{"compound": "monoclinic Ba5Bi2", "space_group": "C2/c, no. 15", "method": "r2SCAN+rVV10", "electron DOS mass m_de [m₀]": 2.4, "N_C (300 K) [cm^-3]": 9.5e+19, "energy difference from the first conduction band to the next with the same spin [eV]": 0.00, "opposite-spin CB edge relative to the overall CB minimum [eV]": 0.03, "hole effective mass m_p* [m₀]": 1.3, "hole DOS mass m_dh [m₀]": 1.9}
{"compound": "tetragonal ordered UOI0.5Br0.5", "space_group": "P4mm, no. 99", "method": "HSE06", "computed energy band gap [eV]": 1.90}
{"compound": "Sc2ZrZnN", "space_group": "P4/mmm", "method": "r2SCAN", "plasma frequency [eV]": 3.18, "root-mean-square Fermi velocity [×10⁵ m/s]": 4.16, "λ × ρ_0 [×10⁻¹⁶ Ω m²]": 20.7, "lowest plasma frequency ω_p [eV]": 2.73, "largest principal value of ω_p [eV]": 3.92, "product of bulk resistivity and mean free path (ρ_0λ) along the optimal axis [×10⁻¹⁶ Ω m²]": 14.6}
{"compound": "triclinic FeIn2Te3Se", "space_group": "P1, no. 1", "method": "r2SCAN+rVV10", "electron DOS mass m_de [m₀]": 1.6, "N_C (300 K) [cm^-3]": 5.2e+19, "energy difference from the first conduction band to the next with the same spin [eV]": 0.36, "hole effective mass m_p* [m₀]": 3.3, "hole DOS mass m_dh [m₀]": 3.9, "effective DOS N_v (T = 300 K) [cm^-3]": 2e+20}
{"compound": "orthorhombic ErCoSi2", "space_group": "Cmcm, no. 63", "method": "r2SCAN", "Fermi-level density of states [per eV per atom]": 0.43}
{"compound": "C13H15NO3", "space_group": "P-1", "method": "r2SCAN+rVV10", "effective electron mass at 22° to the b* axis [m₀]": 22, "electron effective mass in a direction tilted 4 degrees from the c axis [m₀]": 40}
{"compound": "orthorhombic Na2TiSiS5", "space_group": "Cmc21, no. 36", "method": "HSE06", "computed energy band gap [eV]": 2.17}
{"compound": "tetragonal CaAuZnAl2", "space_group": "I4mm, no. 107", "method": "r2SCAN", "worst-axis resistivity scaling figure of merit ρ_0 × λ [×10⁻¹⁶ Ω m²]": 13.4}
{"compound": "Cu5ZnGa2", "space_group": "I4/mmm", "method": "r2SCAN", "formation enthalpy [eV per atom]": -0.06}
{"compound": "tetragonal CaHfO3 (calcium hafnate)", "space_group": "P4/mbm, no. 127", "method": "r2SCAN", "basal-plane hole effective mass [m₀]": 0.76, "m_h* (∥ c) [m₀]": 9.8}
{"compound": "NbOIBr2", "space_group": "C2", "method": "r2SCAN+rVV10", "Pugh ratio (K/G)": 1.49, "v_l [km s⁻¹]": 2.71, "transverse sound velocity [km s⁻¹]": 1.61, "mean sound velocity v_m [km s⁻¹]": 1.78, "Debye temperature T_D [K]": 176, "minimal lattice thermal conductivity (k_min) [W/(m·K)]": 0.36}
{"compound": "monoclinic Co5CuGa6", "space_group": "P2/m, no. 10", "method": "r2SCAN", "net spin moment [μB per atom]": 0.00}
{"compound": "tetragonal Cu2ZnInS4", "space_group": "I-42m, no. 121", "method": "r2SCAN", "reflectivity at 450 nm [%]": 20, "reflectivity at 550 nm [%]": 13, "reflectivity at 633 nm [%]": 10, "reflectivity at 650 nm [%]": 11}
{"compound": "rhombohedral SrIn(BO3)2", "space_group": "R-3, no. 148", "method": "r2SCAN", "formation enthalpy [eV per atom]": -2.41}
{"compound": "Rb4Ce3PaS8", "space_group": "R-3m", "method": "r2SCAN+rVV10", "minimum protactinium–sulfur bond distance d_min [Å]": 2.80, "minimum cerium–sulfur bond distance d_min [Å]": 2.87, "minimum rubidium–sulfur bond distance d_min [Å]": 3.31}
{"compound": "orthorhombic CaAgScS3", "space_group": "Cmcm, no. 63", "method": "r2SCAN", "EFG tensor eigenvalue V_zz for Ag [×10²¹ V/m²]": 4.85, "η_Q(Ag)": 0.38, "EFG tensor eigenvalue V_zz for Ca [×10²¹ V/m²]": 1.49, "η_Q(Ca)": 0.56, "magnitude of the Ca quadrupole coupling constant [MHz]": 1.47, "max. NQR freq. (Ca) [MHz]": 0.305}